compound  case  theory  remark  log10(k$_{rev}$/s⁻¹) at 300 °C, per site at unit coverages
splitting of CH$_3$* into CH$_2$* and H* on the (110) face of molybdenum already carrying 7.1 CH$_3$ per square nanometer  lateral cell area: 1.12 nm²  harmonic transition-state theory on RPBE//rev-vdW-DF2  the layer rearranges into a higher form than its reference, and a lower one may exist  5.4